{"formula": "AgAuS8V4", "sg": "Cm, #8", "xc": "r2SCAN meta-GGA", "near-Fermi-level density of states (DOS, window half-width ≈ 0.4 eV) [states/eV per atom]": 0.577, "V2AuS4–V2AgS4 mixing energy (Imm2 endmembers as reference) [meV/atom]": -2.728}
{"formula": "CdHgZn2S3Se", "sg": "Cm", "xc": "GGA-PBEsol", "formation energy per atom [eV per atom]": -0.6}
{"formula": "Fe3Ir", "sg": "Fm-3m", "case": "Mn substituting for Fe (next to 8 Fe), 1 in 24", "xc": "GGA-PBEsol", "near-Fermi-level density of states (DOS, window half-width ≈ 0.4 eV) [states/eV per atom]": 0.960, "spin polarisation of the electronic states near the Fermi level [%]": 5.34, "total magnetic moment per cell [μB]": 68.11, "maximum spin magnetic moment on a single atom [μB]": 2.669}
{"formula": "WRuB4", "sg": "P-6m2", "case": "(11-20) surface, 7.3 Å film", "xc": "r2SCAN meta-GGA", "average nearest-neighbor distance ⟨d_NN⟩ [angstrom]": 1.889, "slab thickness between the outermost nuclei [angstrom]": 5.628, "shortest interatomic distance d_min [angstrom]": 1.678}
{"formula": "AsNb5P5Ta", "sg": "P1, #1", "case": "neutral phosphorus vacancy (V(P)) (site 2 of 5), 48-atom host supercell, chemical potentials taken from the elemental phases", "xc": "HSE06 hybrid DFT", "defect formation enthalpy ΔH_f [eV]": 4.6}
{"formula": "KNbO3 (potassium niobium oxide)", "sg": "Pm, #6", "case": "rhodium-on-niobium substitution (Rh(Nb)), 1 of 6 replaced", "xc": "HSE06 hybrid DFT", "computed HOMO-LUMO gap [eV]": 1.572, "total magnetic moment per cell [μB]": 2, "maximum spin magnetic moment on a single atom [μB]": 1.020}
{"formula": "AlNV2", "sg": "R-3m, #166", "xc": "GGA-PBEsol", "formation energy per atom [eV per atom]": -0.8}
{"formula": "Na3H2I", "sg": "Immm", "case": "(100) surface, 8.6 Å film", "xc": "HISS", "computed minimum direct band gap [eV]": 4.822}
{"formula": "CoNi3Cu2", "sg": "P-3m1", "case": "(0001) surface, 6.1 Å film", "xc": "HSE12s", "remark": "doubtful", "net spin moment [μ_B/atom]": 0.9}
{"formula": "HfS2 (hafnium disulphide)", "sg": "Fd-3m, #227", "case": "neutral oxygen interstitial defect (O(i)), 24-atom simulation cell, S-rich chemical potentials", "xc": "SevenNet-l3i5 (machine-learned potential)", "defect formation enthalpy ΔH_f [eV]": -0.7}
{"formula": "Au3CuPd2", "sg": "C2/m, #12", "case": "silver-on-palladium substitution (Ag(Pd)) (site 1 of 3), 1 of 12 replaced", "xc": "r2SCAN meta-GGA", "substitution energy [eV]": 0.0}
{"formula": "beta-SbO2", "sg": "C2/c", "case": "(001) surface, 3.9 Å film", "xc": "r2SCAN meta-GGA", "work function Φ [eV]": 6.3}